the reaction Sc(acac)3* → Sc(CH3C(O)CHC(CH2)O)(acac)2* + H* on Al/Sc-terminated Al3Sc(111) precovered with 10.3 Sc per nm² (2.03 nm² cell, acac: acetylacetonate) was studied in harmonic transition-state theory on optB88-vdW//rev-vdW-DF2 (remark: the same calculation in rev-vdW-DF2 missed its lab check on clean surfaces' barriers; the surface itself rearranges; may be too fast, as any rise to the separated fragments isn't counted), where its log10 of the reactive uptake coefficient per gas-surface collision at T = 300 °C equals 0.0.
Within r2SCAN, a F substitutional on As (FAs) in gallium(III) arsenide (GaAs) (total magnetic moment 0 μB for q = +2 and 1 μB for q = +1) (remark: one charge is never the lowest (negative U)) is found to have a ΔQ (+2/+1) of 5.01 amu^½ Å and a maximum ionic displacement between the +2 and +1 charge states of 0.53 Å.
Within HSE06-D3(BJ)//r2SCAN+rVV10, the reaction N-H* + AlH3(NEtMe2) → N-AlH2(NEtMe2)* + H2 (first ligand exchange) on AlN(10-10), with one NH2 on each top Al and one H on each top N (0.93 nm² cell) (remark: r2SCAN+rVV10 missed its lab check on barriers; a higher saddle may lie on the way) is found to have an E_act (adsorbed reactants → TS) of 0.91 eV, a transition state energy ETS referenced to the non-interacting reactants of -0.22 eV and a transition-state energy relative to the adsorbed products of 0.88 eV.
Within PBEsol ΔSCF on HSE06 geometries, a Ga atom (bonded to 4 O at 1.81 to 1.91 Å; 3.8 Å from the defect's centre; 2.8 Å into the amorphous InGaZnO4 from the interface) at interstitial O (charge +2; 6.2 Å into the amorphous InGaZnO4 from the interface) in a stack of bilayer of a-SiO₂ on top of a-InGaZnO₄ (remark: atoms' shifts narrowly missed their lab check; one small model of the interface; includes a wider rearrangement of the stack; an unsure alignment; atoms move off their sites) is found to have a Ga 2p core-electron binding energy shift (ΔCEBE), zeroed at the interior average of the amorphous InGaZnO₄ film without the defect of 0.23 eV, an initial-state component of the Ga 2p binding-energy shift, referenced to the average peak position inside the pristine a-InGaZnO₄ of 0.24 eV and a screening contribution to the Ga 2p binding-energy shift with respect to the average inside the a-InGaZnO₄ without the defect of -0.01 eV.
Within r2SCAN+rVV10, a shorted capacitor of wurtzite Al0.67Sc0.33N (0001) between Pt(111) electrodes (8 cation planes thick, ordered alloy with zigzag chains of the rarer cation, fcc Pt strained to fit the film, abrupt single-domain model, with Nb in place of the metal of the electrode's first plane at its top interface, polarized away from the top interface, planes counted from the interface that the polarization points away from) (remark: not checked against measurements; an electrode reconstructed) is found to have a polar cation–anion offset (out of plane, cation plane no. 7) of 0.54 Å and a polar cation–anion offset (out of plane, cation plane no. 8) of 0.60 Å.
Within HSE06, a Mn substitutional on B (MnB) in boron nitride (BN) (F-43m) (total magnetization (μB): 1 for q = +1, 2 for q = 0, metastable minimum for q = 0) (remark: a lower electronic state was found; such values missed their lab check) is found to have a spectral width of the emission at T = 0 K (e⁻ capture, initial q = +1) of 0.49 eV and a PL band width W(0 K) for hole capture by the 0 state of 0.54 eV.
The reaction O(surface) + 2 HF(g) → 2 F(surface) + H2O(g) on fluorinated rutile TiO₂(110) (reconstructed, terminal and bridging F) with 3.5 O per nm² each replaced by 2 F (1.15 nm² surface cell) was studied in r2SCAN+rVV10 (remark: not checked against measurements; a rebuilt layer, which a real surface needn't reach; sensitive to the slab's thickness), where its integral reaction energy at this coverage, averaged from zero coverage equals -1.10 eV.
the ligand redistribution VOCl₃(g) + SiH₂Cl₂(g) → VH(O)Cl₂(g) + SiHCl₃(g) was studied in transition-state theory with Eckart tunneling on PW6B95-D3(BJ)//ωB97X-D3(BJ) (remark: not checked against measurements), where its log10 k at 100 °C (high-pressure limit, k in cm³ molecule⁻¹ s⁻¹) equals -27.9, its log10 k at 200 °C (high-pressure limit, k in cm³ molecule⁻¹ s⁻¹) equals -25.2, its log10 k at 300 °C (high-pressure limit, k in cm³ molecule⁻¹ s⁻¹) equals -23.4 and its log10 k at 400 °C (high-pressure limit, k in cm³ molecule⁻¹ s⁻¹) equals -22.2.
A Cl atom (in Cl4Ta; bonded to Ta; one of 3 alike) of reacted TaCl5 (split into Cl4Ta (on Si) and Cl (on Si)) on bare Si(100), with buckled dimers (p(2×2)) (coverage 0.85 per nm²) was studied in HSE06 ΔSCF on r2SCAN+rVV10 geometries (remark: not checked against measurements; other products may be lower; less sure, as electrons probably drifted into a level that the hole pulls down), where its Cl 2p3/2 core-electron binding-energy shift relative to molecular TaCl₅ in the gas phase, Cl bound to Ta, mean over 5 atoms equals -1.79 eV.
Within rev-vdW-DF2, the decomposition of MoF₅* to MoF₄* + F* over silicon-terminated Mo₃Si(110) with preadsorbed molybdenum (17.7 atoms/nm²) (surface cell area 1.35 nm²) (remark: further bonds break past the saddle) is found to have a breaking Mo-F bond distance at the TS of 2.52 Å, a ν_imag of the transition state (magnitude, slab frozen) of 57 cm-1, a Bader charge on the adsorbate in the transition state (net) of -1.89 e and an E_ZPE(TS) − E_ZPE(IS) of -0.01 eV.
Within r2SCAN+rVV10//rev-vdW-DF2, H elimination from adsorbed cyclo[C(CH₂)CHCHCHCH] to cyclo[C(CH₂)CCHCHCH]* and H* on the D0₂₃-ZrAl₃(110) surface terminated by Al (remark: the same calculation in rev-vdW-DF2 missed its lab check) is found to have a forward activation barrier from the adsorbed reactant of 1.28 eV and a transition-state energy relative to the gas-phase reactant of -0.82 eV.
Within r2SCAN on r2SCAN+rVV10 geometries, an isolated TiO₂(101) slab of 6 cation layers cleaved from bulk anatase (I41/amd) (p(2×1), clean surfaces, 1 Ge on Ti sites per 39 Å², dopants in the top cation layer) (remark: the same calculation in r2SCAN+rVV10 missed its lab check) is found to have an E_seg(Ge) vs. slab center, negative means segregation is favored of 0.089 eV per Ge.